## Sb4S3 (space group R-3m), biaxially strained by -1.5% in the (0001) plane
rev-vdW-DF2 results
near-Fermi-level density of states (DOS, window half-width ≈ 0.4 eV): 0.137 states/eV per atom
ΔE vs. the undeformed cell: 3.313 meV per atom
average in-plane stress (tensile positive): -1.347 GPa

## CrGa (space group Pm-3m), +1.6% strain applied along the [111] axis
PBEsol+SOC results
near-Fermi-level density of states (DOS, window half-width ≈ 0.4 eV): 0.888 states/eV per atom
maximum site-projected spin moment: 2.922 Bohr magnetons
maximum absolute site-resolved orbital moment m_orb: 0.008 Bohr magnetons

## RhNiTi2Al4 (space group Imm2)
r²SCAN results
near-Fermi-level density of states (DOS, window half-width ≈ 0.4 eV): 0.629 states/eV per atom

## UCo3 (space group R-3m)
r²SCAN results
near-Fermi-level density of states (DOS, window half-width ≈ 0.4 eV): 1.445 states/eV per atom

## Nb10Pb7 (space group P-31m), -1.6% biaxial strain in the (0001) plane
r²SCAN results
near-Fermi-level density of states (DOS, window half-width ≈ 0.4 eV): 0.615 states/eV per atom
ΔE vs. the undeformed cell: 6.250 meV per atom
average in-plane stress (tensile positive): -2.894 GPa

## InBi2Se4 (space group Pbam)
OFR2 results
near-Fermi-level density of states (DOS, window half-width ≈ 0.4 eV): 0.308 states/eV per atom

## zeta-CoZn13
PBEsol results
near-Fermi-level density of states (DOS, window half-width ≈ 0.4 eV): 0.228 states/eV per atom

## Al7N3As3Sb (space group Imm2)
LDA results
near-Fermi-level density of states (DOS, window half-width ≈ 0.4 eV): 0.127 states/eV per atom

## Ba4TiRu3O12 (space group R-3m), pressure: 7.5 GPa
r²SCAN results
remark: doubtful: the average over energy may be far from the value at the Fermi level itself, and can even change the other way
near-Fermi-level density of states (DOS, window half-width ≈ 0.4 eV): 0.298 states/eV per atom
spin polarisation near the Fermi level: -53.57 %

## VW3S3Se5 (space group P3m1)
r2SCAN+D3(BJ) results
near-Fermi-level density of states (DOS, window half-width ≈ 0.4 eV): 0.090 states/eV per atom
spin polarisation near the Fermi level: -36.74 %
maximum site-projected spin moment: 1.067 Bohr magnetons

## ordered In0.875Al0.125P (space group Pmm2)
HSE06 results
remark: doubtful: the cells may differ in a second way, such as a distortion that only some of them made, so their differences needn't come from the stated change
near-Fermi-level density of states (DOS, window half-width ≈ 0.4 eV): 0.260 states/eV per atom

## TiMo3S2Te6 (space group P3m1), pressure: 4.5 GPa
M06-SX results
near-Fermi-level density of states (DOS, window half-width ≈ 0.4 eV): 0.152 states/eV per atom